{"compound": "Si(CH3)2(OH)–OSi(OH)3 + H3PO4 (aqueous Si–O cleavage, low-k organosilicate cluster model)", "system": "3 further explicit waters, etchant at 1 mol/L, direct path with no adduct", "method": "ωB97M-V/C-PCM//B3LYP-D4", "remark": "this method missed its lab check", "ΔG‡ relative to separated reactants (Si-O forming, Si-O breaking, 2 H transfers, 25 °C) [kJ mol⁻¹]": 95.6, "ΔG of the product complex vs. separated reactants (25 °C) [kJ mol⁻¹]": 12.5}